Simulation summary

When the reaction ZrCp(NMe2)3 → Zr(C5H5)(NMe2)2* + NMe2* (dissociative adsorption) on bare β-Si3N4(0001) (1.50 nm² cell) is calculated with r2SCAN+rVV10, the TS bond length of the new Zr-N bond is 2.28 Å, the TS bond length of the new N-Si bond is 1.78 Å and the TS bond length of the scissile Zr-N bond is 3.34 Å.